P in place of one Si atom 1.4 Å below the Si-terminated MnP-type RhSi(011) surface, axes b < a < c | BEEF-vdW on rescaled rev-vdW-DF2 geometries (remark: the same calculation in rev-vdW-DF2 missed its lab check on pure metals) | P-on-Si defect formation energy E_f (chemical potentials: gas-phase PH3 − 3/2 H2 for P, elemental solid for Si) -0.16 eV | energy change on moving the impurity to this site from an equivalent site 4.2 Å below the surface -0.17 eV